DFT results

## near-interfacial V_O defect with one H atom added, a-Al2O3 on a-SiO2, 1.2 Å deep in a-Al2O3, measured from interface 2
r2SCAN results
remark: one site in one model; a metastable level in HSE06; the passivant doesn't stay bonded at the defect; includes a wider rearrangement of the stack; an unsure charge correction; the same calculation in HSE06 missed its lab check
trap energy ET − EV for the +3/+2 transition, with respect to the a-Al2O3 valence band: 2.20 eV